Simulation summary

crystal & space group & case & theory & remark & result & measured \\
\hline
K15In7Ir8O30 & P-1 & - & r2SCAN meta-GGA & - & calculated band gap 1.88 eV & - \\
SrGa$_{2}$Te$_{4}$ & Cccm & - & r2SCAN+rVV10 & - & bulk modulus 28 GPa & - \\
SnOF2 & C2/c & - & r2SCAN+rVV10 & - & shear modulus 43 GPa; Young's modulus 101 GPa & - \\
Li$_{2}$Sn$_{3}$Br$_{8}$ & P$\bar{1}$ & - & HSEsol & - & calculated band gap 3.36 eV & - \\
RbLaZr7O16 & R3 & - & r2SCAN meta-GGA & - & density 5.75 g/cm³; energy above competing phases 14 meV/atom; cohesive energy 7.20 eV/atom & - \\
BaCuP & Pnma & - & r2SCAN meta-GGA & - & electronic permittivity by r2SCAN 7.99 & - \\
Cs$_{2}$ZnTe$_{2}$ & C2/m & - & r2SCAN+rVV10 & - & energy of formation -1.01 eV per atom & - \\
Bi$_{2}$NiO$_{4}$ & P4$_{2}$/mbc & - & r2SCAN meta-GGA & - & largest atomic moment 1.63 μB; magnetisation 0.00 T; lead of parallel spins over the best other order -12 meV per magnetic atom & - \\
PdCu3N & Pm-3m & - & r2SCAN meta-GGA & - & net moment 0.00 μB per atom & - \\
Bi3(TeO6)(BO3) & P63 & - & HSE06 hybrid DFT & - & calculated least direct gap 4.14 eV & - \\
ZrCo$_{2}$Si$_{2}$(111) slab & Pbcm & - & r2SCAN meta-GGA & - & surface energy 2.01 J/m² & - \\
Pb$_{2}$Pa$_{2}$O$_{7}$(100) slab & Fd$\bar{3}$m & - & r2SCAN meta-GGA & - & surface energy 0.82 J/m² & - \\
HfSiSe & I4/mmm & - & r2SCAN+rVV10 & - & shear modulus 55 GPa; Young's modulus 127 GPa & - \\
La2IrI2 & R-3m, #166 & - & r2SCAN meta-GGA & - & energy of formation -1.30 eV per atom & - \\
YAlTe3 & Cmc21 & - & HSE06+D3 & - & energy of formation -1.05 eV per atom & - \\
ThSiS$_{4}$(310) slab & I4$_{1}$/amd & - & r2SCAN meta-GGA & - & surface energy 0.43 J/m² & - \\
Na3Li4SrAg2Mg2Te8 & C2/m & - & r2SCAN meta-GGA & - & volume 28.1 Å³ per atom & - \\
Ba$_{31}$O$_{30}$(OH)Cl & I4mm & - & r2SCAN meta-GGA & - & net moment 0.00 μB per atom & - \\
Pd$_{6}$In$_{2}$B(110) slab & Fm$\bar{3}$m & - & r2SCAN meta-GGA & - & surface energy 1.50 J/m² & - \\
Sc$_{5}$CN$_{4}$ & I4/m & - & r2SCAN meta-GGA & - & density 4.18 g/cm³; energy above competing phases 101 meV/atom; cohesive energy 6.45 eV/atom; states at Fermi level 0.28 per eV per atom & - \\
Cd$_{5}$Zn(OH)S$_{5}$Cl & Cm & - & HSE06+D3 & - & calculated band gap 2.12 eV & - \\
K3HgInTeS3 & P21/c & - & r2SCAN meta-GGA & - & energy of formation -1.03 eV per atom & - \\
CsBaSiTe3 & C2/m & - & the study of doping limits (r2SCAN, against HSE06's band edges) & - & p-type doping limit above the valence-band top 1.14 eV; n-type doping limit below the conduction-band bottom 0.99 eV; lower doping limit 0.99 eV & - \\
CaMgAl$_{2}$Si$_{2}$N$_{6}$ & Pc & - & r2SCAN meta-GGA & - & shear modulus 85 GPa; Young's modulus 219 GPa & - \\
Hf$_{2}$Ru$_{5}$Ga$_{2}$(11$\bar{2}$0) slab & P$\bar{3}$m1 & - & r2SCAN meta-GGA & on (11−20) & barrier to splitting gaseous N2 in r2SCAN 0.00 eV & - \\
Ga5V4O16(PO4)·H2O & P1 & - & a fit to the RPA's screening (on r2SCAN's bands) & - & inverse range of the screening 1.22 Å⁻¹ & - \\
ZnCO3 & P4122 & - & r2SCAN meta-GGA & - & energy of formation -1.54 eV per atom & ZnCO3 (R-3c): formation enthalpy -812.78 kJ/mol, or -1.6848 eV/atom (298.15 K) \\
NaScHf$_{2}$S$_{6}$ & P$\bar{3}$1m & neutral sulfur vacancy & r2SCAN meta-GGA & - & change of the net moment by a vacancy 0.00 μB & - \\
Al3V3O8 & R-3m & - & r2SCAN meta-GGA & the magnetic order is undecided & largest atomic moment 1.93 μB; magnetisation 0.00 T; size of the spin polarisation at Fermi level 0.00 %; lead of parallel spins over the best other order -196.5 meV per magnetic atom & - \\
CaSi$_{7}$N$_{10}$ & Pc & - & r2SCAN meta-GGA & - & energy of formation -1.28 eV per atom & - \\
BaSr$_{3}$Te$_{4}$ & Pm$\bar{3}$m & - & HSE06 hybrid DFT & - & calculated least direct gap 2.43 eV; calculated band gap with spin-orbit coupling 2.13 eV; density 4.81 g/cm³; energy above competing phases 18 meV/atom & - \\
SrAu$_{2}$O$_{4}$ & I4$_{1}$/a & - & HSE06 hybrid DFT & - & calculated band gap 3.26 eV & - \\